Computed values

| crystal | method | remark | thermodynamic threshold (T = 0 K) [eV] |
|---|---|---|---|
| dissociative electron capture by gaseous IrCl(CO)₂ to give Ir(CO)₂⁻ and atomic chlorine | B2GP-PLYP-D3(BJ)//ωB97X-D3(BJ) | not checked against measurements | 1.61 |
| dissociative electron attachment to gas-phase GeH(NH₂)₃ forming NH₂⁻ and GeH(NH₂)₂ | r2SCAN-D4//ωB97X-D3(BJ) | not checked against measurements | 2.89 |
| gas-phase dissociative ionization e⁻ + SiCl(NHMe) → Si(NHMe) + Cl⁺ + 2 e⁻ | PBE0-D3(BJ)//ωB97X-D3(BJ) | not checked against measurements | 17.43 |
| gas-phase ion-pair formation e⁻ + B(iPr)Cl2 → B(iPr)Cl⁺ + Cl⁻ + e⁻ | ωB97M-V//ωB97X-D3(BJ) | not checked against measurements | 8.05 |